formula & case & theory & remark & oxygen-17 quadrupolar coupling C_Q [MHz] \\
\hline
low-density amorphous InGaZnO4 (5.53 g/cm³) & O atom (bonded to 1 In, 2 Ga and 1 Zn; 2.67 Å from the defect) at an O vacancy (charge +2; the missing O was bonded to 2 In and 2 Ga; nearest metals In at 2.3 Å, Ga at 2.5 Å, In at 2.6 Å, Ga at 3.0 Å and Ga at 3.3 Å) & LAK on r2SCAN geometries & such values missed their lab check; a learned potential made the glass & 2.31 \\